a (100) superlattice of rutile TiO2 and SiO2, 2 and 1 cation planes in turn, stress-free, space group Pnnm, the ideal rutile cell's axes / PBEsol on r²SCAN+rVV10 geometries (remark: this method missed its lab check) / optical dielectric constant along the a axis 5.64 / high-frequency dielectric constant along b 5.58 / optical permittivity ε∞ along c 7.35
YAlO3 crystallized in a perovskite lattice, space group Pnma, zero stress, pseudocubic axes with a ≤ b ≤ c / r²SCAN+rVV10 (remark: not checked against measurements; from finite fields, so perhaps 2-3% low) / optical dielectric constant along the a axis 3.78 / high-frequency dielectric constant along b 3.88 / optical permittivity ε∞ along c 3.88
anatase TiO2, (001) film strained 50% of the way to the lattice of SrRuO3, space group I41/amd, the ideal anatase cell's axes a ≤ b / DFT-PBEsol (remark: the same calculation in PBEsol on the r2SCAN+rVV10 structure missed its lab check) / optical dielectric constant along the a axis 6.89 / high-frequency dielectric constant along b 6.89 / optical permittivity ε∞ along c 6.40
anatase polymorph of TiO2 with 1 N and 1 F incorporated substitutionally at O sites for every 8 formula units, lowest arrangement found, stress-free, space group Cmm2, the ideal anatase cell's axes a ≤ b / DFT-PBEsol (remark: the same calculation in PBEsol on the r2SCAN+rVV10 structure missed its lab check) / optical dielectric constant along the a axis 6.77 / high-frequency dielectric constant along b 6.85 / optical permittivity ε∞ along c 6.31
TiO2 with a rutile-type crystal structure, (110) film strained 25% of the way to the lattice of WO2, space group Imma, the ideal rutile cell's axes a ≤ b / DFT (LDA) (remark: the same calculation in PBEsol on the r2SCAN+rVV10 structure missed its lab check) / optical dielectric constant along the a axis 7.17 / high-frequency dielectric constant along b 7.17 / optical permittivity ε∞ along c 8.79
Be-doped rutile TiO2 with 1 Be replacing Ti and 1 O vacancy per 8 formula units, lowest-energy arrangement identified, zero stress, space group P1, ideal rutile cell setting with a ≤ b / PBEsol on r²SCAN+rVV10 geometries (remark: this method missed its lab check) / optical dielectric constant along the a axis 5.91 / high-frequency dielectric constant along b 5.90 / optical permittivity ε∞ along c 6.73
anatase-phase TiO2 with 1 Ti replaced by Sr and 2 O replaced by F in a cell of 16 formula units, lowest in energy of the arrangements tried, relaxed to σij = 0, P-4m2 space group, indexed on the ideal anatase cell with a ≤ b / DFT-PBEsol (remark: the same calculation in PBEsol on the r2SCAN+rVV10 structure missed its lab check) / optical dielectric constant along the a axis 6.16 / high-frequency dielectric constant along b 6.16 / optical permittivity ε∞ along c 5.83
perovskite LaLuO3, (001) film at -2% biaxial strain, space group P21/m, pseudocubic axes a ≤ b / DFT-PBEsol (remark: the same calculation in PBEsol on the r2SCAN+rVV10 structure missed its lab check) / optical dielectric constant along the a axis 4.73 / high-frequency dielectric constant along b 4.51 / optical permittivity ε∞ along c 4.77
a (111) superlattice of perovskite SrTiO3 and CaHfO3, 2 and 2 cation planes in turn, stress-free, space group R3, pseudocubic axes a ≤ b ≤ c / DFT (LDA) (remark: the same calculation in PBEsol on the r2SCAN+rVV10 structure missed its lab check) / optical dielectric constant along the a axis 5.08 / high-frequency dielectric constant along b 5.08 / optical permittivity ε∞ along c 5.08
Al-doped rutile TiO2 with 1 Al replacing Ti and 1 interstitial H per 8 formula units, minimum-energy arrangement among those tried, (110) film, biaxial in-plane strain = +2%, P1, ideal rutile coordinate system with a ≤ b / DFT-PBEsol (remark: the same calculation in PBEsol on the r2SCAN+rVV10 structure missed its lab check) / optical dielectric constant along the a axis 6.24 / high-frequency dielectric constant along b 6.29 / optical permittivity ε∞ along c 7.23
rutile TiO2 with 1 Be for Ti and 2 Ta for Ti in 8 formula units, lowest arrangement found, stress-free, space group Cm, the ideal rutile cell's axes a ≤ b / DFT-PBEsol (remark: the same calculation in PBEsol on the r2SCAN+rVV10 structure missed its lab check; the rutile cell is partly reconstructed) / optical dielectric constant along the a axis 5.92 / high-frequency dielectric constant along b 6.18 / optical permittivity ε∞ along c 6.75
Ruddlesden-Popper-type Sr5Ti4O13, (001) film at -3% biaxial strain, space group Ccce, the ideal Ruddlesden-Popper cell's axes a ≤ b / PBEsol on r²SCAN+rVV10 geometries (remark: this method missed its lab check) / optical dielectric constant along the a axis 5.95 / high-frequency dielectric constant along b 5.95 / optical permittivity ε∞ along c 5.57
Al-doped rutile TiO2 with 2 Al replacing Ti and 1 O vacancy per 8 formula units, most stable candidate in the search, -2% biaxially strained (100) layer with P1 symmetry, rutile prototype axes / DFT-PBEsol (remark: the same calculation in PBEsol on the r2SCAN+rVV10 structure missed its lab check) / optical dielectric constant along the a axis 5.61 / high-frequency dielectric constant along b 5.40 / optical permittivity ε∞ along c 6.47
periodic stack of TiO2 and SnO2 (001) layers sharing one rutile lattice, 1 and 1 cation planes in turn, stress-free, space group Cmm2, the ideal rutile cell's axes a ≤ b / DFT-PBEsol (remark: the same calculation in PBEsol on the r2SCAN+rVV10 structure missed its lab check) / optical dielectric constant along the a axis 5.31 / high-frequency dielectric constant along b 5.31 / optical permittivity ε∞ along c 6.13
Si-substituted anatase TiO2 (1 Si on Ti sites per 16 formula units), equilibrium P-4m2 lattice, parent anatase cell axes ordered so that a ≤ b / DFT (LDA) (remark: the same calculation in PBEsol on the r2SCAN+rVV10 structure missed its lab check) / optical dielectric constant along the a axis 6.66 / high-frequency dielectric constant along b 6.66 / optical permittivity ε∞ along c 6.14
Ba-substituted perovskite SrTiO3 (4 Ba on Sr sites per 8 formula units), one quasi-random cell, (111) film at +2% biaxial strain, space group Cc, pseudocubic axes a ≤ b ≤ c / PBEsol on r²SCAN+rVV10 geometries (remark: this method missed its lab check; for one orientation of the dopants) / optical dielectric constant along the a axis 5.75 / high-frequency dielectric constant along b 5.78 / optical permittivity ε∞ along c 5.78
Ruddlesden-Popper-type Ba2HfO4, pseudomorphic (001) layer, in-plane strain εxx = εyy = +2%, I4/mmm, indexed on the ideal RP cell with b ≥ a / r²SCAN+rVV10 (remark: not checked against measurements; functionals give different space groups; from finite fields, so perhaps 2-3% low) / optical dielectric constant along the a axis 4.00 / high-frequency dielectric constant along b 4.00 / optical permittivity ε∞ along c 4.17
rutile TiO2, (101) film clamped to the lattice of SnO2, space group Pc, the ideal rutile cell's axes / DFT-PBEsol (remark: the same calculation in PBEsol on the r2SCAN+rVV10 structure missed its lab check) / optical dielectric constant along the a axis 6.28 / high-frequency dielectric constant along b 6.26 / optical permittivity ε∞ along c 8.02
sulfur-alloyed rutile TiO2 containing 1 S in place of O per 8 formula units, stress-free, space group Cm, the ideal rutile cell's axes a ≤ b / PBEsol on r²SCAN+rVV10 geometries (remark: this method missed its lab check) / optical dielectric constant along the a axis 7.42 / high-frequency dielectric constant along b 7.39 / optical permittivity ε∞ along c 9.32
rocksalt MgO, R-3m film in (111) orientation, strained -1% along both in-plane directions, a ≤ b ≤ c in the pseudocubic basis / PBEsol on r²SCAN+rVV10 geometries (remark: this method missed its lab check) / optical dielectric constant along the a axis 3.13 / high-frequency dielectric constant along b 3.13 / optical permittivity ε∞ along c 3.13
perovskite-type CaTiO3 co-doped on the Ti sublattice with 1 Al and 1 Ta per 8 formula units, lowest-energy config. found, stress = 0, SG P-1, pseudocubic a ≤ b ≤ c / PBEsol on r²SCAN+rVV10 geometries (remark: this method missed its lab check) / optical dielectric constant along the a axis 5.78 / high-frequency dielectric constant along b 5.81 / optical permittivity ε∞ along c 5.81
Sn-substituted perovskite BaTiO3 (5 Sn on Ti sites per 8 formula units), one quasi-random cell, stress-free, space group Amm2, pseudocubic axes a ≤ b ≤ c / DFT (LDA) (remark: the same calculation in PBEsol on the r2SCAN+rVV10 structure missed its lab check) / optical dielectric constant along the a axis 5.09 / high-frequency dielectric constant along b 5.01 / optical permittivity ε∞ along c 5.01
KTaO3 crystallized in a perovskite lattice, film orientation: (001), biaxial strain: -3%, SG: P4mm, axes: pseudocubic, a ≤ b / PBEsol on r²SCAN+rVV10 geometries (remark: this method missed its lab check; functionals give different space groups) / optical dielectric constant along the a axis 5.14 / high-frequency dielectric constant along b 5.14 / optical permittivity ε∞ along c 4.56
perovskite SrTiO3 with 2 substitutional Y_Sr and 1 V_Sr in 4 formula units, lowest in energy of the configurations tested, no applied stress, space group Pm, referred to pseudocubic axes a ≤ b ≤ c / DFT (LDA) (remark: the same calculation in PBEsol on the r2SCAN+rVV10 structure missed its lab check) / optical dielectric constant along the a axis 5.84 / high-frequency dielectric constant along b 5.97 / optical permittivity ε∞ along c 6.18